Formula	Space group	Functional	Result
intermetallic SrMg3Ag2	#12	r2SCAN	principal EFG component Vzz at the Sr site 1.97 ×10²¹ V/m²; Sr quadrupolar asymmetry parameter ηQ 0.84; magnitude of e²qQ/h at the Sr site 14.6 MHz; highest nuclear quadrupole resonance frequency of strontium 2.28 MHz
C20H18N4NiO6	#2	r²SCAN+rVV10	principal EFG component Vzz at the Ni site -6.49 ×10²¹ V/m²; Ni quadrupolar asymmetry parameter ηQ 0.21; magnitude of e²qQ/h at the Ni site 25.4 MHz; highest nuclear quadrupole resonance frequency of nickel 12.8 MHz
glaserite-type Na2BaMg(PO4)2	#164	r2SCAN	principal EFG component Vzz at the P site -1.81 ×10²¹ V/m²; P quadrupolar asymmetry parameter ηQ 0.00
VSiAs	#129	r2SCAN	principal EFG component Vzz at the V site -4.19 ×10²¹ V/m²; V quadrupolar asymmetry parameter ηQ 0.00; magnitude of e²qQ/h at the V site 5.26 MHz; highest nuclear quadrupole resonance frequency of vanadium 1.13 MHz; principal EFG component Vzz at the Si site -2.99 ×10²¹ V/m²; Si quadrupolar asymmetry parameter ηQ 0.00
ordered In0.5Ga0.5	#47	r2SCAN	principal EFG component Vzz at the In site 1.12 ×10²¹ V/m²; In quadrupolar asymmetry parameter ηQ 0.22; magnitude of e²qQ/h at the In site 21.0 MHz; highest nuclear quadrupole resonance frequency of indium 3.48 MHz; principal EFG component Vzz at the Ga site -1.30 ×10²¹ V/m²; Ga quadrupolar asymmetry parameter ηQ 0.46
Fr2LiPS4	#70	r²SCAN+rVV10	principal EFG component Vzz at the P site 0.115 ×10²¹ V/m²; P quadrupolar asymmetry parameter ηQ 0.61; principal EFG component Vzz at the S site 19.0 ×10²¹ V/m²; S quadrupolar asymmetry parameter ηQ 0.03; magnitude of e²qQ/h at the S site 31.9 MHz; highest nuclear quadrupole resonance frequency of sulfur 15.9 MHz
thallium copper tin telluride TlCuSnTe3	#11	r²SCAN+rVV10	principal EFG component Vzz at the Tl site -3.44 ×10²¹ V/m²; Tl quadrupolar asymmetry parameter ηQ 0.05; principal EFG component Vzz at the Cu site 2.23 ×10²¹ V/m²; Cu quadrupolar asymmetry parameter ηQ 0.08; magnitude of e²qQ/h at the Cu site 11.9 MHz; highest nuclear quadrupole resonance frequency of copper 5.93 MHz
ScCo2	P63/mmc	r2SCAN	principal EFG component Vzz at the Sc site -0.30 ×10²¹ V/m²; Sc quadrupolar asymmetry parameter ηQ 0.00; magnitude of e²qQ/h at the Sc site 1.58 MHz; highest nuclear quadrupole resonance frequency of scandium 0.338 MHz
intermetallic Ca3PtIn5	#189	r2SCAN	principal EFG component Vzz at the Ca site 1.17 ×10²¹ V/m²; Ca quadrupolar asymmetry parameter ηQ 0.24; magnitude of e²qQ/h at the Ca site 1.16 MHz; highest nuclear quadrupole resonance frequency of calcium 0.247 MHz
Ba2Pd2Ga	Immm	r2SCAN	principal EFG component Vzz at the Ba site -10.8 ×10²¹ V/m²; Ba quadrupolar asymmetry parameter ηQ 0.31; magnitude of e²qQ/h at the Ba site 61.4 MHz; highest nuclear quadrupole resonance frequency of barium 31.2 MHz; principal EFG component Vzz at the Pd site 7.67 ×10²¹ V/m²; Pd quadrupolar asymmetry parameter ηQ 0.86
intermetallic Mg2Ni3In	#194	r2SCAN	principal EFG component Vzz at the Mg site -0.57 ×10²¹ V/m²; Mg quadrupolar asymmetry parameter ηQ 0.00; magnitude of e²qQ/h at the Mg site 2.76 MHz; highest nuclear quadrupole resonance frequency of magnesium 0.829 MHz; principal EFG component Vzz at the Ni site -3.15 ×10²¹ V/m²; Ni quadrupolar asymmetry parameter ηQ 0.20
strontium magnesium palladium silicide SrMgPdSi2	#119	r2SCAN	principal EFG component Vzz at the Si site -2.35 ×10²¹ V/m²; Si quadrupolar asymmetry parameter ηQ 0.43